[PET-OMAD-S+D3(BJ) (machine-learned potential)] tristrontium aluminate (Sr3Al2O6) (I4/mmm, no. 139), (001)-plane biaxial strain: +1.6%: volume = 12.7 Å³ per atom
[hybrid DFT (HSE06)] Pt5Sn (P-62m, no. 189): volume = 15.9 Å³ per atom